DFT results

KNa₂YSi₆O₁₅ [Imma, #74] was studied in r2SCAN, where its oxygen 2p occupation number per atom equals 5.2 and its normalized first moment of the occupied O 2p projected density of states about the VBM equals -2.41 eV.
Within r2SCAN, La₂ScAu₃Ge₄ [P-4m2, #115] is found to have a minimum gold–germanium bond distance d_min of 2.55 Å, a minimum scandium–germanium bond distance d_min of 2.72 Å and a minimum lanthanum–gold bond distance d_min of 3.37 Å.
Within r2SCAN, ordered Ta₀.₅Nb₂.₅Rh [P-4m2, #115] is found to have a formation energy per atom of -0.32 eV/atom.
La₂ScIn [P2₁/m, #11] was studied in r2SCAN, where its mean La Bader volume equals 31.2 Å^3, its mean Sc Bader volume equals 20.4 Å^3 and its mean In Bader volume equals 40.4 Å^3.
Within r2SCAN+rVV10, C₁₂H₁₄Fe₂N₄O₄S₂ [P-1, #2] is found to have a formation energy per atom of -0.20 eV/atom.
Within r2SCAN, CuZn₄ [Cm, #8] is found to have a ħω_p (intraband, unscreened) of 7.59 eV, a lowest bare plasma energy over all polarisations of 6.64 eV, a lowest plasmon energy of 12.52 eV, a −Re(ε)/Im(ε) at a wavelength of 633 nm of 0.87, a percentage of solar radiation absorbed by an opaque slab of 26 % and a visible light transmittance of a 10 nm film of 23 %.
Within r2SCAN, CaSO₄ [I4₁/amd, #141] is found to have a B0 of 81 GPa. In experiments on CaSO4 (anhydrite, Cmcm), the bulk modulus is 54 GPa.
Within r2SCAN, GdAlO₃ [R-3c, #167] is found to have a ⟨q_Bader⟩(Gd) of 2.16 e, a ⟨q_Bader⟩(Al) of 2.60 e and a ⟨q_Bader⟩(O) of -1.58 e.
SrCoNi₂ [R-3m, #166] was studied in r2SCAN, where its size of the Co NMR quadrupolar coupling CQ equals 45.0 MHz, its highest zero-field quadrupole resonance frequency of the Co nuclei equals 9.64 MHz, its electric field gradient (EFG) Vzz at nickel nuclei equals 2.17 ×10²¹ V/m², its EFG asymmetry parameter η at the Ni site equals 0.00, its size of the Ni NMR quadrupolar coupling CQ equals 8.49 MHz and its highest zero-field quadrupole resonance frequency of the Ni nuclei equals 4.24 MHz.
C₁₆H₁₈N₂O₃S [P-1, #2] was studied in HSE06, where its calculated band-gap energy equals 3.47 eV.
Hf₄Co₂Bi₅ [P2/m, #10] was studied in r2SCAN+rVV10, where its N(EF) equals 0.45 per eV per atom.
Within r2SCAN+rVV10 shifted to the HSE06 gap, KLiCeS₃ [P2₁/m, #11] is found to have a RI at 589 nm (vibration direction 30° from a) of 2.22, a RI at 589 nm (along b) of 2.61 and a n at 589 nm along the indicatrix axis 44° from the crystallographic c axis of 2.63.